formula; symmetry; functional; result
MgMnP2O7; P-1, no. 2; r2SCAN+U shifted to the HSE06 gap; "refractive index at 589 nm (at 36° from c) 1.66; refractive index at 589 nm (at 38° from b) 1.67; refractive index at 589 nm (at 32° from a) 1.68"
Na2Sc2USe6; C2/m; r2SCAN+rVV10 shifted to the HSE06 gap; "refractive index at 589 nm (perpendicular to the ab plane) 2.32; refractive index at 589 nm (at 39° from b) 2.65; refractive index at 589 nm (at 39° from a) 2.67"
Rb4Ge3B6O17; Cc; r2SCAN shifted to the HSE06 gap; "refractive index at 589 nm (nearly perpendicular to the ab plane) 1.59; refractive index at 589 nm (along b) 1.61; refractive index at 589 nm (at 6° from a) 1.61"
Ca2CdN2; I4/mmm, no. 139; r2SCAN shifted to the HSE06 gap; "refractive index at 589 nm (across c) 2.62; refractive index at 589 nm (along c) 3.48"